Na3Mg2SbS6 (space group C2/m) | r2SCAN+rVV10 | net spin moment 0.00 μB per atom
D022 Ni3V (space group I4/mmm) | r2SCAN meta-GGA | net spin moment 0.00 μB per atom
Pd4Y (space group Imma) | r2SCAN meta-GGA | net spin moment 0.00 μB per atom
VSe2 (space group R3m) | r2SCAN+rVV10 (remark: the magnetic order is undecided) | net spin moment 0.00 μB per atom